First-principles data

CsCl-type ruthenium monoaluminide was studied in DFT (r2SCAN), where its density of states within about 0.2 eV of the Fermi level equals 0.761 states/eV per atom, its mean Fermi velocity equals 5.813 10⁵ m/s, its Drude plasma energy (mean over directions) equals 8.042 eV and its resistivity times mean free path, ρλ (mean over directions) equals 5.532 10⁻¹⁶ Ω m².
Bi3Ga3InP in No. 25 was studied in AM05, where its density of states within about 0.2 eV of the Fermi level equals 0.152 states/eV per atom.
Nb2TaTi in No. 216 (lattice parameters set to TiTaW2 values) was studied in TPSS, where its density of states within about 0.2 eV of the Fermi level equals 1.635 states/eV per atom and its mean Fermi velocity equals 4.456 10⁵ m/s.
Within v2-sregTM, Ni2ScTi in No. 123 is found to have a density of states within about 0.2 eV of the Fermi level of 0.933 states/eV per atom and a mean Fermi velocity of 3.355 10⁵ m/s.
CrV in No. 221 was studied in mBEEF, where its density of states within about 0.2 eV of the Fermi level equals 0.860 states/eV per atom and its mean Fermi velocity equals 5.080 10⁵ m/s.
Sn7C in Pmm2 (+1.5% uniaxial strain along [001], other dimensions held) was studied in MS2, where its density of states within about 0.2 eV of the Fermi level equals 0.192 states/eV per atom.
Hf2TiC3 in I4/mmm (on the lattice of Ta2TiC3) was studied in DFT (LDA), where its density of states within about 0.2 eV of the Fermi level equals 0.132 states/eV per atom.
Ni2PtW in No. 119 was studied in DFT (PBEsol), where its density of states within about 0.2 eV of the Fermi level equals 0.660 states/eV per atom, its mean Fermi velocity equals 3.136 10⁵ m/s, its shear modulus (Hill average) equals 114.1 GPa, its Young's modulus (Hill average) equals 302.9 GPa, its elastic constant C11 equals 370.2 GPa and its elastic constant C12 equals 266.6 GPa.